{"formula": "tetragonal Zn9Cu2Zr", "sg": "#141", "xc": "DFT-r2SCAN", "ε2 at 0.5 eV excluding the intraband (Drude) term": 77, "ε2 at 0.75 eV excluding the intraband (Drude) term": 48, "ε2 at 1 eV excluding the intraband (Drude) term": 42, "ε2 at 1.25 eV excluding the intraband (Drude) term": 33, "ε2 at 1.5 eV excluding the intraband (Drude) term": 31, "ε2 at 2 eV excluding the intraband (Drude) term": 27}
{"formula": "monoclinic Ga7Pt4Sr3", "sg": "#12", "xc": "DFT-r2SCAN", "ε2 at 0.5 eV excluding the intraband (Drude) term": 103, "ε2 at 0.75 eV excluding the intraband (Drude) term": 65, "ε2 at 1 eV excluding the intraband (Drude) term": 48, "ε2 at 1.25 eV excluding the intraband (Drude) term": 35, "ε2 at 1.5 eV excluding the intraband (Drude) term": 28, "ε2 at 2 eV excluding the intraband (Drude) term": 18}
{"formula": "rhombohedral Y8AsP3Te3", "sg": "#166", "xc": "r²SCAN+rVV10", "ε2 at 0.5 eV excluding the intraband (Drude) term": 35, "ε2 at 0.75 eV excluding the intraband (Drude) term": 15, "ε2 at 1 eV excluding the intraband (Drude) term": 8.7, "ε2 at 1.25 eV excluding the intraband (Drude) term": 6.4, "ε2 at 1.5 eV excluding the intraband (Drude) term": 6.0, "ε2 at 2 eV excluding the intraband (Drude) term": 5.5}
{"formula": "ScAu8Zn2", "sg": "C2/m", "xc": "DFT-r2SCAN", "ε2 at 0.5 eV excluding the intraband (Drude) term": 78, "ε2 at 0.75 eV excluding the intraband (Drude) term": 46, "ε2 at 1 eV excluding the intraband (Drude) term": 48, "ε2 at 1.25 eV excluding the intraband (Drude) term": 45, "ε2 at 1.5 eV excluding the intraband (Drude) term": 41, "ε2 at 2 eV excluding the intraband (Drude) term": 22}
{"formula": "orthorhombic Zn4AuCu2Pt", "sg": "#25", "xc": "DFT-r2SCAN", "ε2 at 0.5 eV excluding the intraband (Drude) term": 87, "ε2 at 0.75 eV excluding the intraband (Drude) term": 55, "ε2 at 1 eV excluding the intraband (Drude) term": 34, "ε2 at 1.25 eV excluding the intraband (Drude) term": 20, "ε2 at 1.5 eV excluding the intraband (Drude) term": 11, "ε2 at 2 eV excluding the intraband (Drude) term": 7.2}
{"formula": "tetragonal Pd4YSr2Ge3", "sg": "#115", "xc": "DFT-r2SCAN", "ε2 at 3 eV excluding the intraband (Drude) term": 8.2, "ε2 at 5 eV excluding the intraband (Drude) term": 6.2}
{"formula": "monoclinic NiCsS", "sg": "#12", "xc": "r²SCAN+rVV10", "ε2 at 3 eV excluding the intraband (Drude) term": 4.1, "ε2 at 5 eV excluding the intraband (Drude) term": 2.7}
{"formula": "orthorhombic Ni5Fe", "sg": "#65", "xc": "DFT-r2SCAN", "ε2 at 0.5 eV excluding the intraband (Drude) term": 42, "ε2 at 0.75 eV excluding the intraband (Drude) term": 35, "ε2 at 1 eV excluding the intraband (Drude) term": 36, "ε2 at 1.25 eV excluding the intraband (Drude) term": 37, "ε2 at 1.5 eV excluding the intraband (Drude) term": 32, "ε2 at 2 eV excluding the intraband (Drude) term": 27}
{"formula": "hexagonal Al3Zn2NiHf3", "sg": "#189", "xc": "DFT-r2SCAN", "ε2 at 0.5 eV excluding the intraband (Drude) term": 33, "ε2 at 0.75 eV excluding the intraband (Drude) term": 22, "ε2 at 1 eV excluding the intraband (Drude) term": 26, "ε2 at 1.25 eV excluding the intraband (Drude) term": 32, "ε2 at 1.5 eV excluding the intraband (Drude) term": 30, "ε2 at 2 eV excluding the intraband (Drude) term": 26}
{"formula": "rhombohedral Rh7Sr3B2", "sg": "#166", "xc": "DFT-r2SCAN", "ε2 at 0.5 eV excluding the intraband (Drude) term": 96, "ε2 at 0.75 eV excluding the intraband (Drude) term": 64, "ε2 at 1 eV excluding the intraband (Drude) term": 43, "ε2 at 1.25 eV excluding the intraband (Drude) term": 32, "ε2 at 1.5 eV excluding the intraband (Drude) term": 23, "ε2 at 2 eV excluding the intraband (Drude) term": 14}
{"formula": "orthorhombic Ga3NiTi2", "sg": "#25", "xc": "DFT-r2SCAN", "ε2 at 0.5 eV excluding the intraband (Drude) term": 48, "ε2 at 0.75 eV excluding the intraband (Drude) term": 51, "ε2 at 1 eV excluding the intraband (Drude) term": 41, "ε2 at 1.25 eV excluding the intraband (Drude) term": 33, "ε2 at 1.5 eV excluding the intraband (Drude) term": 28, "ε2 at 2 eV excluding the intraband (Drude) term": 17}
{"formula": "monoclinic Ti4CN", "sg": "#10", "xc": "DFT-r2SCAN", "ε2 at 3 eV excluding the intraband (Drude) term": 12, "ε2 at 5 eV excluding the intraband (Drude) term": 8.7}
{"formula": "tetragonal Au3ScLa2Ge4", "sg": "#115", "xc": "DFT-r2SCAN", "ε2 at 3 eV excluding the intraband (Drude) term": 17, "ε2 at 5 eV excluding the intraband (Drude) term": 6.8}
{"formula": "cubic AlCuCoZr", "sg": "#216", "xc": "DFT-r2SCAN", "ε2 at 0.5 eV excluding the intraband (Drude) term": 47, "ε2 at 0.75 eV excluding the intraband (Drude) term": 47, "ε2 at 1 eV excluding the intraband (Drude) term": 45, "ε2 at 1.25 eV excluding the intraband (Drude) term": 46, "ε2 at 1.5 eV excluding the intraband (Drude) term": 19, "ε2 at 2 eV excluding the intraband (Drude) term": 15}
{"formula": "tetragonal InZn3Au4Sr2", "sg": "#115", "xc": "DFT-r2SCAN", "ε2 at 3 eV excluding the intraband (Drude) term": 4.7, "ε2 at 5 eV excluding the intraband (Drude) term": 5.3}
{"formula": "rhombohedral InBi3Ag3Se8", "sg": "#166", "xc": "r²SCAN+rVV10", "ε2 at 0.5 eV excluding the intraband (Drude) term": 10, "ε2 at 0.75 eV excluding the intraband (Drude) term": 4.9, "ε2 at 1 eV excluding the intraband (Drude) term": 2.9, "ε2 at 1.25 eV excluding the intraband (Drude) term": 2.3, "ε2 at 1.5 eV excluding the intraband (Drude) term": 2.6, "ε2 at 2 eV excluding the intraband (Drude) term": 15}
{"formula": "tetragonal Rh4Mg2La2B", "sg": "#139", "xc": "DFT-r2SCAN", "ε2 at 3 eV excluding the intraband (Drude) term": 12, "ε2 at 5 eV excluding the intraband (Drude) term": 8.6}
{"formula": "monoclinic Zn2Au2Sc", "sg": "#11", "xc": "DFT-r2SCAN", "ε2 at 3 eV excluding the intraband (Drude) term": 12, "ε2 at 5 eV excluding the intraband (Drude) term": 8.3}
{"formula": "monoclinic Bi2Pt6P", "sg": "#12", "xc": "DFT-r2SCAN", "ε2 at 0.5 eV excluding the intraband (Drude) term": 83, "ε2 at 0.75 eV excluding the intraband (Drude) term": 43, "ε2 at 1 eV excluding the intraband (Drude) term": 33, "ε2 at 1.25 eV excluding the intraband (Drude) term": 33, "ε2 at 1.5 eV excluding the intraband (Drude) term": 30, "ε2 at 2 eV excluding the intraband (Drude) term": 25}
{"formula": "monoclinic Cu7Mg3Si4", "sg": "#12", "xc": "DFT-r2SCAN", "ε2 at 0.5 eV excluding the intraband (Drude) term": 52, "ε2 at 0.75 eV excluding the intraband (Drude) term": 41, "ε2 at 1 eV excluding the intraband (Drude) term": 33, "ε2 at 1.25 eV excluding the intraband (Drude) term": 30, "ε2 at 1.5 eV excluding the intraband (Drude) term": 27, "ε2 at 2 eV excluding the intraband (Drude) term": 21}
{"formula": "Hf2SnC MAX phase", "sg": "P63/mmc", "xc": "DFT-r2SCAN", "ε2 at 0.5 eV excluding the intraband (Drude) term": 19, "ε2 at 0.75 eV excluding the intraband (Drude) term": 24, "ε2 at 1 eV excluding the intraband (Drude) term": 22, "ε2 at 1.25 eV excluding the intraband (Drude) term": 19, "ε2 at 1.5 eV excluding the intraband (Drude) term": 17, "ε2 at 2 eV excluding the intraband (Drude) term": 16}
{"formula": "orthorhombic Ga2MoHf", "sg": "#62", "xc": "DFT-r2SCAN", "ε2 at 0.5 eV excluding the intraband (Drude) term": 57, "ε2 at 0.75 eV excluding the intraband (Drude) term": 46, "ε2 at 1 eV excluding the intraband (Drude) term": 36, "ε2 at 1.25 eV excluding the intraband (Drude) term": 29, "ε2 at 1.5 eV excluding the intraband (Drude) term": 24, "ε2 at 2 eV excluding the intraband (Drude) term": 20}
{"formula": "trigonal NiTeS", "sg": "#156", "xc": "r²SCAN+rVV10", "ε2 at 3 eV excluding the intraband (Drude) term": 8.2, "ε2 at 5 eV excluding the intraband (Drude) term": 4.7}
{"formula": "Zr2NiP2", "sg": "P63/mmc", "xc": "DFT-r2SCAN", "ε2 at 3 eV excluding the intraband (Drude) term": 14, "ε2 at 5 eV excluding the intraband (Drude) term": 9.2}
{"formula": "hexagonal IrY6Si2", "sg": "#189", "xc": "DFT-r2SCAN", "ε2 at 3 eV excluding the intraband (Drude) term": 13, "ε2 at 5 eV excluding the intraband (Drude) term": 7.3}
{"formula": "tetragonal AuPd2Mg", "sg": "#123", "xc": "DFT-r2SCAN", "ε2 at 0.5 eV excluding the intraband (Drude) term": 23, "ε2 at 0.75 eV excluding the intraband (Drude) term": 19, "ε2 at 1 eV excluding the intraband (Drude) term": 12, "ε2 at 1.25 eV excluding the intraband (Drude) term": 14, "ε2 at 1.5 eV excluding the intraband (Drude) term": 17, "ε2 at 2 eV excluding the intraband (Drude) term": 22}
{"formula": "TiNb2Si2", "sg": "P4/mbm", "xc": "DFT-r2SCAN", "ε2 at 3 eV excluding the intraband (Drude) term": 17, "ε2 at 5 eV excluding the intraband (Drude) term": 11}
{"formula": "trigonal Ni2NbP2", "sg": "#164", "xc": "DFT-r2SCAN", "ε2 at 3 eV excluding the intraband (Drude) term": 16, "ε2 at 5 eV excluding the intraband (Drude) term": 9.1}
{"formula": "hexagonal ZnV4GeC2", "sg": "#187", "xc": "DFT-r2SCAN", "ε2 at 0.5 eV excluding the intraband (Drude) term": 90, "ε2 at 0.75 eV excluding the intraband (Drude) term": 62, "ε2 at 1 eV excluding the intraband (Drude) term": 35, "ε2 at 1.25 eV excluding the intraband (Drude) term": 30, "ε2 at 1.5 eV excluding the intraband (Drude) term": 21, "ε2 at 2 eV excluding the intraband (Drude) term": 23}
{"formula": "tetragonal La5PSe4", "sg": "#139", "xc": "r²SCAN+rVV10", "ε2 at 0.5 eV excluding the intraband (Drude) term": 18, "ε2 at 0.75 eV excluding the intraband (Drude) term": 4.6, "ε2 at 1 eV excluding the intraband (Drude) term": 2.2, "ε2 at 1.25 eV excluding the intraband (Drude) term": 1.5, "ε2 at 1.5 eV excluding the intraband (Drude) term": 1.4, "ε2 at 2 eV excluding the intraband (Drude) term": 2.4}
{"formula": "tetragonal Mo2CaSi2C", "sg": "#123", "xc": "DFT-r2SCAN", "ε2 at 3 eV excluding the intraband (Drude) term": 11, "ε2 at 5 eV excluding the intraband (Drude) term": 9.2}
{"formula": "rhombohedral CaScB2O6", "sg": "#148", "xc": "DFT-r2SCAN", "ε2 at 0.5 eV excluding the intraband (Drude) term": 0.89, "ε2 at 0.75 eV excluding the intraband (Drude) term": 3.5, "ε2 at 1 eV excluding the intraband (Drude) term": 4.4, "ε2 at 1.25 eV excluding the intraband (Drude) term": 1.7, "ε2 at 1.5 eV excluding the intraband (Drude) term": 3.0, "ε2 at 2 eV excluding the intraband (Drude) term": 1.2}